First-principles data

Task: estimate the HSE06 hybrid DFT result for PbSnBr6 in P312.
Answer: calculated Eg (direct) 2.736 eV

Task: estimate the DFT (PBEsol) result for GaAlO3 in R32 (-3.6% biaxial strain in the (11-20) plane).
Answer: electron effective mass 0.34 m_e

Q: What does DFT (PBEsol) give for rhombohedral Mg3O5Zn2 in R-3m (uniaxial strain ε = -3% along [0001])?
A: The a-axis lattice constant is 3.022 Å, the unit-cell edge length c is 35.44 Å, the ρ_calc is 5.043 g cm⁻³, the average nearest-neighbor distance is 2.099 Å, the d_min(Mg–first shell) is 2.090 Å and the distance from magnesium to the furthest atom in its first coordination sphere is 2.107 Å.

Task: estimate the HSEsol result for orthorhombic GeO8Zr3 in C222.
Answer: calculated band gap 5.19 eV

Q: What does DFT (PBE) give for monoclinic NbSi4W in P2_1/m (under biaxial strain of +2.4% in the (001) plane, other dimensions fixed)?
A: The calculated band gap is 0.00 eV.

Task: estimate the r2SCAN meta-GGA result for trigonal CuPt in P3m1 (biaxial ε∥ = +2.25%, (0001) plane).
Answer: density of states within about 0.2 eV of the Fermi energy 0.566 states/eV per atom, strain energy Es 15.41 meV/atom and direction-averaged in-plane stress σip (positive for tension) 7.679 GPa

Task: estimate the DFT (PBEsol) result for rhombohedral As2Ga4InSb3 in R3m (biaxial ε∥ = +3%, (0001) plane).
Answer: strain perpendicular to the (0001) plane -1.477 %

Q: What does GFN1-xTB (tight binding) give for monoclinic MoS2Se2W in Cm (uniaxial strain ε = +0.8% along [010])?
A: The mean atomic volume is 18.2 A^3/atom.

Q: What does r2SCAN meta-GGA give for rhombohedral Al2ClP in R-3m?
A: The density of states within about 0.2 eV of the Fermi energy is 0.379 states/eV per atom.

Task: estimate the DFT-LDA result for tetragonal Co3Cu3Pt2 in P4mm (biaxial ε∥ = -2%, (001) plane).
Answer: density of states within about 0.2 eV of the Fermi energy 0.884 states/eV per atom, spin polarisation near the Fermi level -51.02 % and largest on-site spin moment 1.606 Bohr magnetons

Q: What does r2SCAN meta-GGA give for zinc-blende SZn in F-43m?
A: The calculated Eg (direct) is 2.716 eV.
Experiment gives SZn (F-43m) a band gap of 3.6 eV (sphalerite).

Q: What does DFT (PBE) give for monoclinic GaIn5Sb6 in C2/m (remark: doubtful)?
A: The density of states within about 0.4 eV of the Fermi energy is 0.557 states/eV per atom.

Task: estimate the r2SCAN+rVV10 result for hexagonal BeLa2Sb2Te in P-6m2.
Answer: directionally averaged hole effective mass (harmonic mean) 0.457 m_e

Q: What does PBEsol+D3(BJ) give for hexagonal GaInSeTe in P-6m2?
A: The calculated band gap is 0.39 eV.

Task: estimate the PET-MAD-S 1.6 (machine-learned potential) result for orthorhombic Ca3PSb in Pmm2.
Answer: mean atomic volume 34.5 A^3/atom

Q: What does DFT (PBE) give for monoclinic BCoFe in Cm?
A: The net magnetic moment μ is 0.99 μ_B/atom.

Q: What does rev-vdW-DF2 give for orthorhombic S3SeW2 in Imm2?
A: The formation energy per atom is -0.86 eV atom⁻¹.

Task: estimate the DFT (PBE) result for cubic La2NiO6Ti in Fm-3m (remark: not the ground state; doubtful: it includes the strain energy of another functional's geometry).
Answer: formation energy per atom -2.78 eV atom⁻¹

Task: estimate the DFT-LDA result for trigonal STeZn2 in P3m1 (remark: without LO-TO splitting).
Answer: highest phonon wavenumber at q = 0 (without LO–TO splitting) 309 cm^-1

Q: What does PET-OMat-S (machine-learned potential) give for A15 Mo3Si in Pm-3n (remark: without LO-TO splitting)?
A: The highest phonon wavenumber at q = 0 (without LO–TO splitting) is 325 cm^-1.

Task: estimate the DFT (PBEsol) result for a free-standing 2D crystal of Ga2SSe (biaxially strained in plane by +1%).
Answer: average nearest-neighbor distance 2.415 Å, vertical distance between the top and bottom atoms 4.694 Å, d_min(Ga–first shell) 2.380 Å and distance from gallium to the furthest atom in its first coordination sphere 2.456 Å

Q: What does HSEsol give for Ti2GeO6 in C222?
A: The calculated Eg (direct) is 5.411 eV.

Task: estimate the HSE06 hybrid DFT result for cubic Ba2Si in Fm-3m (biaxial ε∥ = +0.75%, (001) plane).
Answer: calculated Eg (direct) 0.293 eV

Task: estimate the PBE+D3(BJ) result for trigonal Ga2SeTe in P-3m1 (biaxial ε∥ = +1.2%, (0001) plane).
Answer: strain perpendicular to the (0001) plane -0.695 %

Q: What does GFN1-xTB (tight binding) give for SiGe7 in Pmm2 (+2.25% shear strain between [100] and [010]) (remark: without LO-TO splitting)?
A: The highest phonon wavenumber at q = 0 (without LO–TO splitting) is 310 cm^-1.

Q: What does DFT (PBE) give for FePtNi in I4mm (on the lattice of FeCoNi)?
A: The net magnetic moment μ is 1.25 μ_B/atom.

Task: estimate the DFT (PBEsol) result for Al4PAs3 in Amm2 (remark: without LO-TO splitting).
Answer: highest phonon wavenumber at q = 0 (without LO–TO splitting) 400 cm^-1

Q: What does DFT (PBEsol) give for B2 LuAu in Pm-3m (+2% biaxial strain in the (001) plane) (remark: doubtful)?
A: The strain energy Es is 1.974 meV/atom.

Task: estimate the PET-MAD-S 1.6 (machine-learned potential) result for ZrTa2 in I4/mmm (+3% uniaxial strain along [001], other dimensions held).
Answer: strain energy Es 6.769 meV/atom and uniaxial normal stress (compression negative) 3.682 GPa

Q: What does r2SCAN meta-GGA give for orthorhombic Ca2Si in Pnma (uniaxial strain ε = -3% along [010]) (remark: without LO-TO splitting)?
A: The highest phonon wavenumber at q = 0 (without LO–TO splitting) is 275 cm^-1.

Q: What does MACE-MPA-0 (machine-learned potential) give for monoclinic GeSi6Sn in Pm?
A: The formation energy per atom is 0.07 eV atom⁻¹.

Q: What does DFT (PBE) give for rhombohedral Ba2O16Zr7 in R-3 (remark: doubtful: it includes the strain energy of another functional's geometry)?
A: The formation energy per atom is -3.33 eV atom⁻¹.